Q: What does MACE-MPA-0 (machine-learned potential) give for a (010) slab of Ta2VCN2 (space group Amm2) (slab thickness = 9.0 Å)?
A: The surface energy is 2.7 J m-2.

Task: estimate the vdW-DF-cx result for the (001) surface of Ir2Pd3 (space group Immm) (20.3 Å film) (remark: doubtful: it includes the strain energy of another functional's geometry).
Answer: surface energy 2.4 J m-2

Task: estimate the GGA-PBEsol result for a (11-20) slab of SrCdZnAs2 (space group P3m1) (slab thickness = 4.3 Å).
Answer: surface energy 0.6 J m-2

Q: What does MACE-MPA-0 (machine-learned potential) give for a (100) slab of BaSn (space group Cmcm) (slab thickness = 8.1 Å)?
A: The surface energy is 0.6 J m-2.

Q: What does PBE+D3(BJ) give for a (100) slab of SnGeO4 (space group Cmmm) (slab thickness = 9.7 Å) (remark: doubtful: it includes the strain energy of another functional's geometry)?
A: The surface energy is 1.4 J m-2.

Q: What does DFT-LDA give for a (001) slab of rock salt zirconium nitride (space group Fm-3m) (slab thickness = 11.5 Å) (remark: doubtful: it includes the strain energy of another functional's geometry)?
A: The surface energy is 1.8 J m-2.

Task: estimate the GGA-PBEsol result for the (110) surface of zinc-blende CdS (space group F-43m) (6.2 Å film).
Answer: surface energy 0.5 J m-2

Q: What does rSCAN give for a (10-10) slab of dhcp palladium (slab thickness = 4.7 Å) (remark: doubtful: it includes the strain energy of another functional's geometry)?
A: The surface energy is 1.5 J m-2.
Experimentally, Pd (fcc, Fm-3m) has a mean surface energy of 2.1 J/m².

Q: What does DFT-LDA give for the (010) surface of VTiSi2 (space group Cmmm) (8.4 Å film) (remark: doubtful: it includes the strain energy of another functional's geometry)?
A: The surface energy is 1.6 J m-2.

Task: estimate the GGA-PBE result for a (100) slab of NbWMo (space group Fmm2) (slab thickness = 4.8 Å) (remark: doubtful: it includes the strain energy of another functional's geometry).
Answer: surface energy 3.4 J m-2

Task: estimate the PW91 result for a (100) slab of lithium tetrabromoaluminate (LiAlBr4) (space group Cmmm) (slab thickness = 16.8 Å) (remark: doubtful: it includes the strain energy of another functional's geometry).
Answer: surface energy 0.3 J m-2

Task: estimate the MS2 result for a (11-20) slab of InAlSb2 (space group R3m) (slab thickness = 11.2 Å) (remark: doubtful: it includes the strain energy of another functional's geometry).
Answer: surface energy 0.6 J m-2

Task: estimate the r2SCAN meta-GGA result for a (100) slab of Ga3As2Bi (space group I-4m2) (slab thickness = 8.5 Å) (remark: doubtful: it includes the strain energy of another functional's geometry).
Answer: surface energy 0.5 J m-2

Task: estimate the GGA-PBE result for a (11-20) slab of NbSiC2 (space group R3m) (slab thickness = 6.4 Å) (remark: doubtful: it includes the strain energy of another functional's geometry).
Answer: surface energy 1.7 J m-2

Q: What does PET-OMAD-S (machine-learned potential) give for the (110) surface of AlN (space group F-43m) (6.2 Å film)?
A: The surface energy is 2.3 J m-2.

Q: What does GGA-PBE give for a (10-10) slab of Ta2WN3 (space group P-62m) (slab thickness = 4.5 Å) (remark: doubtful: it includes the strain energy of another functional's geometry)?
A: The surface energy is 2.9 J m-2.

Task: estimate the GGA-PBE result for the (11-20) surface of MoSiC2 (space group P3m1) (4.7 Å film).
Answer: surface energy 1.9 J m-2

Task: estimate the GGA-PBEsol result for a (100) slab of MnP-type palladium monosilicide (slab thickness = 8.3 Å).
Answer: surface energy 1.8 J m-2

Task: estimate the PET-OMAD-S (machine-learned potential) result for a (10-10) slab of HfZr (space group R-3m) (slab thickness = 5.4 Å).
Answer: surface energy 1.6 J m-2

Q: What does GGA-PBEsol give for a (11-20) slab of MnVC2 (space group P-6m2) (slab thickness = 8.0 Å) (remark: doubtful)?
A: The surface energy is 3.4 J m-2.

Q: What does r2SCAN meta-GGA give for the (001) surface of MgAg2 (space group Immm) (13.3 Å film) (remark: doubtful: it includes the strain energy of another functional's geometry)?
A: The surface energy is 1.1 J m-2.

Task: estimate the GGA-PBE result for a (110) slab of LiCrRu2 (space group Fm-3m) (slab thickness = 4.1 Å) (remark: doubtful).
Answer: surface energy 2.0 J m-2

Q: What does RPBE give for a (001) slab of W2MoSi6 (space group C222) (slab thickness = 13.3 Å) (remark: doubtful: it includes the strain energy of another functional's geometry)?
A: The surface energy is 1.8 J m-2.

Task: estimate the MACE-MPA-0+D3(BJ) (machine-learned potential) result for a (001) slab of rock salt magnesium selenide (space group Fm-3m) (slab thickness = 13.6 Å).
Answer: surface energy 0.6 J m-2

Task: estimate the PET-MAD-S 1.6 (machine-learned potential) result for a (001) slab of GeSiO4 (space group P21) (slab thickness = 21.1 Å).
Answer: surface energy 1.7 J m-2

Task: estimate the WC result for a (001) slab of Nb5Se2S2 (space group C2/m) (slab thickness = 20.8 Å) (remark: doubtful: it includes the strain energy of another functional's geometry).
Answer: surface energy 0.9 J m-2

Q: What does GGA-PBEsol give for the (0001) surface of ilmenite NiTiO3 (space group R-3) (13.6 Å film) (remark: not the ground state)?
A: The surface energy is 1.5 J m-2.

Task: estimate the MACE-MPA-0 (machine-learned potential) result for a (100) slab of Co2HfSi2 (space group I4/mmm) (slab thickness = 3.7 Å).
Answer: surface energy 2.4 J m-2

Q: What does PET-OMAD-S (machine-learned potential) give for the (11-20) surface of Nb2CSb MAX phase (space group P63/mmc) (8.3 Å film)?
A: The surface energy is 2.0 J m-2.

Task: estimate the PET-MAD-S 1.6 (machine-learned potential) result for the (11-20) surface of Ti2CN (space group R-3m) (4.5 Å film).
Answer: surface energy 3.8 J m-2

Task: estimate the PET-MAD-S 1.6+D3(BJ) (machine-learned potential) result for a (11-20) slab of CsRbTiF6 (space group P3m1) (slab thickness = 12.1 Å).
Answer: surface energy 0.4 J m-2

Task: estimate the DFT-LDA result for a (100) slab of In2Al3As5 (space group Imm2) (slab thickness = 8.3 Å) (remark: doubtful: it includes the strain energy of another functional's geometry).
Answer: surface energy 0.8 J m-2